Within r²SCAN+rVV10, the band of the N-C stretch of CH3 bonded to N (mixed with the N-C stretch of CH2 bonded to C and N; skeletal bend at Hf bonded to three N and O; the higher in wavenumber of 2 such; 2 modes per cell) at the reacting site after the step O-H* + Hf(NEtMe)4 → O-Hf(NEtMe)3* + HNEtMe on Si(100)-(2×1), with one OH and one H on each dimer, and every OH on the same side of the row (1.2 nm² cell) (remark: the product may have lower forms) is found to have a harmonic frequency ω of the band's lowest-frequency mode of 1142 cm⁻¹, a maximum harmonic wavenumber among the band's modes of 1174 cm⁻¹, a harmonic infrared absorption frequency for surface-normal polarisation of 1159 cm⁻¹ and a harmonic frequency for in-plane polarization of 1164 cm⁻¹.

The band of the umbrella of CH3 bonded to Si (2 modes per cell) at the reacting site after the step O-H* + O-SiMe2(NMe2)* → (O)2SiMe2* + HNMe2 (earlier: SiMe2(NMe2)2 binds at O-H and loses NMe2 as HNMe2) on amorphous SiO2 with a surface OH density of 4.1 nm⁻² (lateral cell size 1.5 nm²) was studied in r²SCAN+rVV10 (remark: such values missed their lab check in r2SCAN+rVV10; one small patch, and a learned potential made the glass; the product may have lower forms), where its harmonic frequency ω of the band's lowest-frequency mode equals 1275 cm⁻¹, its maximum harmonic wavenumber among the band's modes equals 1285 cm⁻¹, its harmonic infrared absorption frequency for surface-normal polarisation equals 1284 cm⁻¹ and its harmonic frequency for in-plane polarization equals 1276 cm⁻¹.